[r2SCAN+rVV10] Si(100)-(2×1), with one OH and one H on each dimer, and every OH on the same side of the row, band of the bend of OH bonded to Si (3 modes per cell) at the reacting site before the step O-H* + HfCl4 → O-HfCl3* + HCl, 1.2 nm² cell: min. harmonic freq. in the band = 875 cm-1, max. harmonic freq. in the band = 909 cm-1, ω_harm for an E-field along the surface normal = 893 cm-1, infrared absorption wavenumber (harmonic approx., in-plane field) = 901 cm-1